Compound; Case; Theory; Remark; Result
solid C10H30O11Si8 (SMILES C[Si]1(C)O[Si]2(C)O[Si]3(C)O[Si](C)(C)O[Si]4(C)O[Si](C)(O2)O[Si](C)(O1)O[Si](C)(O3)O4); molecular crystal, space group Pnna, 8 formula units per primitive cell; rev-vdW-DF2; "this method missed its lab check on differences between like compounds; this functional's sublimation energies depend on the pseudopotentials"; "electronic sublimation energy (no vibrational corrections) 153.9 kJ/mol; molar enthalpy of sublimation at T = 298 K, taken as the electronic sublimation energy minus 2RT 148.9 kJ/mol; intermolecular cohesive energy (molecules fixed in their crystal conformation) 159.5 kJ/mol; ΔE_intra (crystal conformation → relaxed gas-phase conformation) -5.6 kJ/mol"
the sublimation Ga2(CH2SiMe3)4(dmae)2(s) → Ga2(CH2SiMe3)4(dmae)2(g) (CH2SiMe3 has SMILES C[Si](C)(C)[CH2-]); molecular crystal, space group C2/c, 2 formula units per primitive cell, hypothetical packing copied from the In analogue; r2SCAN-D4//rev-vdW-DF2; the same calculation in rev-vdW-DF2 missed its lab check on differences between like compounds; "electronic sublimation energy (no vibrational corrections) 151.9 kJ/mol; molar enthalpy of sublimation at T = 298 K, taken as the electronic sublimation energy minus 2RT 147.0 kJ/mol; D4 dispersion contribution to the static sublimation energy 112.2 kJ/mol"
sublimation 1/2 Yb2(dme)2(C3HF6O)6(s) → YbC13F18H13O5(g) (C3HF6O has SMILES [O-]C(C(F)(F)F)C(F)(F)F); molecular crystal, space group P21/c, 2 formula units per primitive cell, an ordered model of a disordered crystal; r2SCAN-D4//rev-vdW-DF2; the same calculation in rev-vdW-DF2 missed its lab check on differences between like compounds; "electronic sublimation energy (no vibrational corrections) 181.1 kJ/mol; molar enthalpy of sublimation at T = 298 K, taken as the electronic sublimation energy minus 2RT 176.1 kJ/mol"
solid Hf(C5H9N2)4 (C5H9N2 has SMILES CC(=N)C=C(C)[NH-]); molecular crystal, space group P21/c, 8 formula units per primitive cell, hypothetical packing copied from the Zr analogue; PBE0-D4//rev-vdW-DF2; the same calculation in rev-vdW-DF2 missed its lab check on differences between like compounds; "electronic sublimation energy (no vibrational corrections) 143.3 kJ/mol; molar enthalpy of sublimation at T = 298 K, taken as the electronic sublimation energy minus 2RT 138.3 kJ/mol; D4 dispersion contribution to the static sublimation energy 164.8 kJ/mol"
solid Zr(C15H28N3)2(NMe2)2 (C15H28N3 has SMILES CN(C)C(=NC1CCCCC1)[N-]C1CCCCC1); molecular crystal, space group P21/c, 4 formula units per primitive cell; r2SCAN-D4//rev-vdW-DF2; the same calculation in rev-vdW-DF2 missed its lab check on differences between like compounds; "electronic sublimation energy (no vibrational corrections) 164.3 kJ/mol; molar enthalpy of sublimation at T = 298 K, taken as the electronic sublimation energy minus 2RT 159.3 kJ/mol; D4 dispersion contribution to the static sublimation energy 119.8 kJ/mol"
solid Cr(C20H30Si) (C20H30Si has SMILES Cc1c(C)c(C)[c-]([Si](C)(C)[c-]2c(C)c(C)c(C)c2C)c1C); molecular crystal, space group P-1, 4 formula units per primitive cell; r2SCAN-D4//rev-vdW-DF2; the same calculation in rev-vdW-DF2 missed its lab check on differences between like compounds; "electronic sublimation energy (no vibrational corrections) 113.8 kJ/mol; molar enthalpy of sublimation at T = 298 K, taken as the electronic sublimation energy minus 2RT 108.8 kJ/mol; D4 dispersion contribution to the static sublimation energy 80.2 kJ/mol"
solid Hf(C5Me5)2H2; molecular crystal, space group P21212, 8 formula units per primitive cell, hypothetical packing copied from the Zr analogue; r2SCAN-D4//rev-vdW-DF2; the same calculation in rev-vdW-DF2 missed its lab check on differences between like compounds; "electronic sublimation energy (no vibrational corrections) 106.1 kJ/mol; molar enthalpy of sublimation at T = 298 K, taken as the electronic sublimation energy minus 2RT 101.1 kJ/mol; D4 dispersion contribution to the static sublimation energy 71.8 kJ/mol"
solid C8H24B2N2 (SMILES CC(C)(C)[NH+]1[BH2-][NH+](C(C)(C)C)[BH2-]1); molecular crystal, space group Pbca, 4 formula units per primitive cell; r2SCAN-D4//rev-vdW-DF2; the same calculation in rev-vdW-DF2 missed its lab check on differences between like compounds; "electronic sublimation energy (no vibrational corrections) 85.1 kJ/mol; ΔH_sub(298 K) 80.9 kJ/mol; D4 dispersion contribution to the static sublimation energy 50.5 kJ/mol"
solid Sn(C16H36N3O)2 (C16H36N3O has SMILES CC(C)(C)NCC([O-])(CNC(C)(C)C)CNC(C)(C)C); molecular crystal, space group P21/c, 4 formula units per primitive cell; r2SCAN+rVV10//rev-vdW-DF2; the same calculation in rev-vdW-DF2 missed its lab check on differences between like compounds; "electronic sublimation energy (no vibrational corrections) 178.3 kJ/mol; molar enthalpy of sublimation at T = 298 K, taken as the electronic sublimation energy minus 2RT 173.4 kJ/mol"
solid Hf(C11H19O4)2(NMe2)2 (C11H19O4 has SMILES CC(C)(C)OC(=O)C=C([O-])OC(C)(C)C); molecular crystal, space group P-1, 4 formula units per primitive cell, hypothetical packing copied from the Ti analogue; PBE0-D4//rev-vdW-DF2; the same calculation in rev-vdW-DF2 missed its lab check on differences between like compounds; "electronic sublimation energy (no vibrational corrections) 119.2 kJ/mol; molar enthalpy of sublimation at T = 298 K, taken as the electronic sublimation energy minus 2RT 114.2 kJ/mol; D4 dispersion contribution to the static sublimation energy 140.6 kJ/mol"
solid Fe(C17H29)(C7H19Si2) (C17H29 has SMILES CC(C)(C)c1cc(C(C)(C)C)[c-](C(C)(C)C)c1, C7H19Si2 has SMILES C[Si](C)(C)[CH-][Si](C)(C)C); molecular crystal, space group P21/c, 4 formula units per primitive cell; r2SCAN-D4//rev-vdW-DF2; the same calculation in rev-vdW-DF2 missed its lab check on differences between like compounds; "electronic sublimation energy (no vibrational corrections) 122.1 kJ/mol; molar enthalpy of sublimation at T = 298 K, taken as the electronic sublimation energy minus 2RT 117.2 kJ/mol; D4 dispersion contribution to the static sublimation energy 90.5 kJ/mol"
solid Mn(C3HF4)(CO)5 (C3HF4 has SMILES FC(F)=[C-]C(F)F); molecular crystal, space group P21/c, 4 formula units per primitive cell; r2SCAN+rVV10//rev-vdW-DF2; the same calculation in rev-vdW-DF2 missed its lab check on differences between like compounds; "electronic sublimation energy (no vibrational corrections) 98.8 kJ/mol; ΔH_sub(298 K) 93.7 kJ/mol"
solid C4HF10Sb (SMILES FC(F)(F)[C](F)(F)[SbH][C](F)(F)C(F)(F)F); molecular crystal, space group P21/c, 4 formula units per primitive cell, an ordered model of a disordered crystal; r2SCAN-D4//rev-vdW-DF2; the same calculation in rev-vdW-DF2 missed its lab check on differences between like compounds; "electronic sublimation energy (no vibrational corrections) 60.4 kJ/mol; ΔH_sub(298 K) 55.6 kJ/mol; D4 dispersion contribution to the static sublimation energy 35.3 kJ/mol"
sublimation 1/2 Al2(C11H23NO3)2(Me)2(s) → AlC12H26NO3(g) (C11H23NO3 has SMILES COCCN(CC(C)(C)[O-])CC(C)(C)[O-]); molecular crystal, space group P-1, 1 formula unit per primitive cell; r2SCAN-D4//rev-vdW-DF2; the same calculation in rev-vdW-DF2 missed its lab check on differences between like compounds; "electronic sublimation energy (no vibrational corrections) 184.4 kJ/mol; ΔH_sub(298 K) 177.5 kJ/mol"
sublimation reaction 2 HgI2(s) → Hg2I4(g); layered structure, space group I41/amd, 8 formula units per primitive cell; rev-vdW-DF2; "this method missed its lab check on differences between like compounds; this functional's sublimation energies depend on the pseudopotentials"; "electronic sublimation energy (no vibrational corrections) 146.6 kJ/mol; ΔH_sub(298 K) 141.6 kJ/mol"
solid Y(C9H15O2)3(bipy) (C9H15O2 has SMILES CC(C)C(=O)C=C([O-])C(C)C); molecular crystal, space group P-1, 4 formula units per primitive cell, hypothetical packing copied from the Er analogue; r2SCAN-D4//rev-vdW-DF2; the same calculation in rev-vdW-DF2 missed its lab check on differences between like compounds; "electronic sublimation energy (no vibrational corrections) 172.2 kJ/mol; molar enthalpy of sublimation at T = 298 K, taken as the electronic sublimation energy minus 2RT 167.3 kJ/mol; D4 dispersion contribution to the static sublimation energy 123.6 kJ/mol"
solid Sc(C11H20NO2)3 (C11H20NO2 has SMILES COCCN=C(C)C=C([O-])C(C)(C)C); molecular crystal, space group P-1, 2 formula units per primitive cell, hypothetical packing copied from the Er analogue; PBE0-D4//rev-vdW-DF2; the same calculation in rev-vdW-DF2 missed its lab check on differences between like compounds; "electronic sublimation energy (no vibrational corrections) 142.0 kJ/mol; molar enthalpy of sublimation at T = 298 K, taken as the electronic sublimation energy minus 2RT 137.0 kJ/mol; D4 dispersion contribution to the static sublimation energy 189.7 kJ/mol"
sublimation 1/2 Cd2(C7H14NS2)4(s) → CdC14H28N2S4(g) (C7H14NS2 has SMILES CC(C)N(C(=S)[S-])C(C)C); molecular crystal, space group P21/c, 2 formula units per primitive cell; r2SCAN+rVV10//rev-vdW-DF2; the same calculation in rev-vdW-DF2 missed its lab check on differences between like compounds; "electronic sublimation energy (no vibrational corrections) 188.2 kJ/mol; ΔH_sub(298 K) 184.9 kJ/mol"
solid W(C12H21N2)2(NtBu)O (C12H21N2 has SMILES Cc1c(C(C)(C)C)n[n-]c1C(C)(C)C); molecular crystal, space group P-1, 4 formula units per primitive cell, hypothetical packing copied from the Mo analogue; PBE0-D4//rev-vdW-DF2; the same calculation in rev-vdW-DF2 missed its lab check on differences between like compounds; "electronic sublimation energy (no vibrational corrections) 136.9 kJ/mol; molar enthalpy of sublimation at T = 298 K, taken as the electronic sublimation energy minus 2RT 131.9 kJ/mol; D4 dispersion contribution to the static sublimation energy 162.4 kJ/mol"
solid Fe(C8H7F3NOS)2 (C8H7F3NOS has SMILES Cc1nc(C=C([O-])C(F)(F)F)sc1C); molecular crystal, space group C2/c, 4 formula units per primitive cell; r2SCAN-D4//rev-vdW-DF2; the same calculation in rev-vdW-DF2 missed its lab check on differences between like compounds; "electronic sublimation energy (no vibrational corrections) 155.5 kJ/mol; ΔH_sub(298 K) 150.5 kJ/mol; D4 dispersion contribution to the static sublimation energy 94.5 kJ/mol"
solid Al(hmds)2(C7H13N)H (C7H13N has SMILES C1CN2CCC1CC2); molecular crystal, space group P-1, 2 formula units per primitive cell, hypothetical packing copied from the Ga analogue; PBE0-D4//rev-vdW-DF2; the same calculation in rev-vdW-DF2 missed its lab check on differences between like compounds; "electronic sublimation energy (no vibrational corrections) 125.9 kJ/mol; ΔH_sub(298 K) 123.4 kJ/mol; D4 dispersion contribution to the static sublimation energy 137.9 kJ/mol"
solid Cr(C14H16)(CO)3 (C14H16 has SMILES C=C(C)CC1=C(C)Cc2ccccc21); molecular crystal, space group P21/c, 4 formula units per primitive cell; r2SCAN+rVV10//rev-vdW-DF2; the same calculation in rev-vdW-DF2 missed its lab check on differences between like compounds; "electronic sublimation energy (no vibrational corrections) 137.7 kJ/mol; molar enthalpy of sublimation at T = 298 K, taken as the electronic sublimation energy minus 2RT 132.7 kJ/mol"
FeMn2(CO)14 in the solid state; molecular crystal, space group C2/m, 2 formula units per primitive cell; PBE0-D4//rev-vdW-DF2; the same calculation in rev-vdW-DF2 missed its lab check on differences between like compounds; "electronic sublimation energy (no vibrational corrections) 114.8 kJ/mol; ΔH_sub(298 K) 110.0 kJ/mol; D4 dispersion contribution to the static sublimation energy 125.9 kJ/mol"
sublimation 1/4 Na4(C8H6F6NO)4(s) → NaC8F6H6NO(g) (C8H6F6NO has SMILES C=CCN=C(C=C([O-])C(F)(F)F)C(F)(F)F); molecular crystal, space group P21/c, 4 formula units per primitive cell, an ordered model of a disordered crystal; rev-vdW-DF2; "this method missed its lab check on differences between like compounds; this functional's sublimation energies depend on the pseudopotentials"; "electronic sublimation energy (no vibrational corrections) 160.6 kJ/mol; molar enthalpy of sublimation at T = 298 K, taken as the electronic sublimation energy minus 2RT 155.6 kJ/mol"